Calculated properties

Crystal, System, Theory, Remark, Migration barrier at -2% biaxial strain in the (001) plane [eV]
baddeleyite-type hafnium dioxide, "interstitial carbon diffusion, path: the lowest for long-range travel within one plane, charge -2", r²SCAN, a rival form or path lies close; it may have changed its form; not checked against measurements, 1.847
gallium(III) nitride, "interstitial arsenic diffusion, path: the lowest for long-range travel within one plane, charge +3", r²SCAN, a rival form or path lies close; it may have changed its form; not checked against measurements, 1.344